DFT results

When HfTiS2Se2 (P2/m) is calculated with r²SCAN+D3(BJ), the bulk modulus K is 37 GPa.
When Nb3Hf2C2N3 (No. 12) is calculated with PBEsol, the bulk modulus K is 290 GPa.
We ran PET-MAD-S 1.6 (machine-learned potential) on Cu6V2S4TeSe3 (Cm) and found that its bulk modulus K is 43 GPa.
We ran PET-OMat-S (machine-learned potential) on Ni4TaZrSi4 (No. 65) and found that its bulk modulus K is 181 GPa.